Calculated properties

r2SCAN+rVV10 predicts that Fddd Sc2Se3(001) on F-43m ZnSe(110) has a separation work of 0.96 J m⁻², a minimum atom–atom distance between film and substrate of 2.45 angstrom and an interfacial dipole energy of -0.38 eV.

r2SCAN+rVV10 predicts that a Pm-3m SrTiO$_3$(110)/P-4m2 AlGaAs$_2$(100) [zincblende (110)] stack has a separation work of 1.72 J m⁻², a minimum atom–atom distance between film and substrate of 1.81 angstrom and an interfacial dipole energy of -1.64 eV.

r2SCAN+rVV10 gives a Fm-3m NiSi$_2$(110)/P4/nmm WO$_3$(001) stack (remark: this method failed a lab check: work of separation) a separation work of 1.17 J m⁻².

r2SCAN+rVV10 predicts that a Fm-3m ZrO$_2$(111)/Fm-3m LaP(100) stack has a separation work of 0.83 J m⁻², a minimum atom–atom distance between film and substrate of 2.33 angstrom and an interfacial dipole energy of 0.41 eV.

r2SCAN+rVV10 predicts that a Cc Cu$_2$GeSe$_3$(010)/F-43m InSb(110) stack has a separation work of 0.67 J m⁻², a minimum atom–atom distance between film and substrate of 2.62 angstrom and an interfacial dipole energy of 0.80 eV.

r2SCAN+rVV10 predicts that a Fm-3m ScSb(100)/Fm-3m NaCl(100) stack (remark: this method failed a lab check: work of separation) has a separation work of 0.24 J m⁻².

r2SCAN+rVV10 gives a R-3m PtCoO$_2$(0001)/R-3m Ba$_3$V$_2$O$_8$(0001) stack (remark: this method failed a lab check: work of separation) a separation work of 1.33 J m⁻².

Measurements on Al on NaCl find a work of adhesion of 0.334 J/m². r2SCAN+rVV10 gives the Al(001)–NaCl(001) (rock salt structure) interface (remark: this method failed a lab check: a work of adhesion's change between two substrates) an ideal work of separation (W$_{sep}$) of 0.23 J m⁻², a work of adhesion (capped at twice the metal surface energy) of 0.23 J m⁻² and a Young contact angle θ$_Y$ of 144 °.